low-density amorphous InGaZnO₄ (5.53 g/cm³), O atom (neighbours Ga at 1.84 Å (which has 4 O), Zn at 1.96 Å (4 O), In at 2.16 Å (5 O), Zn at 2.18 Å (5 O)), quenched, defect-free, sample ID 6, 1 eV broadening applied, energy calibrant: measured ZnO peak
functional: LAK with a full core hole on r2SCAN geometries
remark: not checked against measurements; a learned potential made the glass
cross section at the 1st of 2 maxima in the O K-edge NEXAFS spectrum: 1.17 Mb
oxygen K-edge photoabsorption cross section at peak 2 of 2: 0.41 Mb